First-principles data

HSE06 run on Hf2MoO6 (P-1), V substituting for Mo, 1 in 4 finished: calculated gap between filled and empty levels = 1.066 eV, net spin moment of the cell = 7 μB, largest spin moment on one atom = 1.791 μB
rev-vdW-DF2 run on YRh4Ga6 (P-6m2), Pt_{Rh} (9-fold site), substitution level 1/12 (remark: doubtful: it includes the strain energy of another functional's geometry) finished: substitution energy = -0.26 eV
PET-OMAD-S (machine-learned potential) run on Ti2TaRu6Al3 (P-3m1), V_{Al} (q = 0) (site 1 of 2), 36-atom cell, chemical potentials of the pure elements finished: defect formation energy = 5.05 eV
OFR2 run on CsKV2N4 (I-4m2) finished: energy of mixing from CsVN2 and KVN2 in the Fd-3m structure = -3.419 meV/atom
rVV10+SOC run on Ag2RuBr6 (R-3), sheet, 1 layer finished: calculated band gap = 0.00 eV
r2SCAN run on Hf3Ni2Si4 (C2/m) finished: volume = 14.9 Å³ per atom
r²SCAN+SOC run on Mg2Pd3Sn3 (P6_3/mcm), Cd_{Mg}, substitution level 1/8 (remark: doubtful: it includes the strain energy of another functional's geometry) finished: substitution energy = 0.58 eV
PBEsol run on CaSc2Zr3N6 (P-1), Bi_{Zr} (site 2 of 2), substitution level 1/9 finished: density of states within about 0.4 eV of the Fermi level = 0.189 states/eV per atom
PBEsol run on RhPtGe(110) slab (F-43m), 4.1 Å thin film finished: surface energy = 1.89 J/m²
r2SCAN run on TaP (I41md), (100) surface, 6.6 Å film finished: work function = 4.95 eV
PBEsol run on IrN2 (P21/c), (010) surface, 7.3 Å film finished: work function = 5.09 eV
HSE06 run on In3GaPAs3 (P3m1), Si_{As} (next to 3 Ga and 1 In), substitution level 1/12 finished: calculated widest gap near the Fermi level = 0.623 eV, calculated gap between filled and empty levels = 0.000 eV
r2SCAN run on ScGeTaO6(100) slab (P4_2nm), 4.6 Å thin film finished: calculated band gap = 4.22 eV
vdW-DF-cx run on VRuIrGa(110) slab (F-43m), 8.5 Å thin film finished: work function = 4.48 eV
vdW-DF-C09 run on RuCoNiAl, (100)-cut slab, slab thickness of about 7 Å finished: net moment = 0.56 μB per atom
r2SCAN run on Ba4N2HBr(11-20) slab (R-3m), 4.0 Å thin film finished: surface energy = 0.29 J/m²
PBEsol run on V4N2PAs(11-20) slab (P-6m2), 6.0 Å thin film finished: density of states within about 0.2 eV of the Fermi level = 1.008 states/eV per atom
PET-OMat-S (machine-learned potential) run on K3B6O10Br (R3m), rubidium dopant on a potassium site, 1 out of 6 finished: substitution energy = 0.15 eV
r2SCAN run on rhombohedral BiAlO3 (R3c), Fe substituting for Al, 1 in 8 finished: lattice constant a = 5.400 Å, lattice constant c = 13.40 Å, mean distance from the doped site to its 6 nearest neighbours = 2.011 Å, change in volume per atom = 1.726 %
HSE06 run on Mg4Pd3 (R-3), H_{i} (q = 0), palladium-rich, 28 atoms/cell (remark: doubtful: it includes the strain energy of another functional's geometry) finished: defect formation energy = 0.08 eV
EV93 run on CdZn5S5Se (Cm), As_{S} (site 1 of 5), substitution level 1/15 (remark: doubtful: the moment doesn't fit the electron count, so bands are partly filled on this k-mesh) finished: net spin moment of the cell = 0.748 μB, largest spin moment on one atom = 0.213 μB
PBEsol run on chalcopyrite CuAlTe2, Ti_{Al}, substitution level 1/8 finished: net spin moment of the cell = 1.001 μB, largest spin moment on one atom = 0.841 μB
SevenNet-0 (machine-learned potential) run on Ta2NiPd3Au2 (C222) finished: shear modulus (Hill average) = 46.73 GPa, Young's modulus (Hill average) = 130.5 GPa, highest zone-centre vibration of the computed cell = 188.3 cm⁻¹, energy of mixing from TaPd2Au and TaNi2Au in the I4/mmm structure = 13.98 meV/atom, Poisson's ratio (Hill average) = 0.396, longitudinal speed of sound in a polycrystal = 4.274 km/s
optPBE-vdW run on V9W4 (R-3m), Va_{V} (q = 0) (6-fold site), vanadium-rich, 52 atoms/cell (remark: doubtful: it includes the strain energy of another functional's geometry) finished: defect formation energy = 1.89 eV